Computed values

r2SCAN on r2SCAN+rVV10 geometries run on hydroxylated monoclinic HfO2(-111), with 2.3 terminal OH and 2.3 bridging OH per nm², O atom (bonded to N, and to Hf of the surface) of intact adsorbed Co(CO)3(NO), coverage 0.76 per nm² (remark: a bond of the surface opens) finished: Bader atomic charge q(O) in the electronic ground state = -0.65 e, Bader atomic charge q(O) in the core-hole final state, hole charge counted = -0.48 e, adsorbate Bader electron gain in the core-hole state (overstates charge transfer) = 0.21
r2SCAN on r2SCAN+rVV10 geometries run on OH-terminated α-cristobalite SiO₂(101) bearing 4.9 single Si–OH groups per square nanometer, surface O atom (bonded to H and Si, and to Fe of the adsorbate; donating an H bond to O; 0.3 Å below the adsorbate-free surface's top heavy atom) beside the adsorbed product of the step Fe(CO)5 → Fe(CO)4* + CO, areal coverage of 0.61 per square nanometer (remark: the product may have lower forms; less sure, as electrons probably drifted into a level that the hole pulls down) finished: Bader atomic charge q(O) in the core-hole final state, hole charge counted = -0.89 e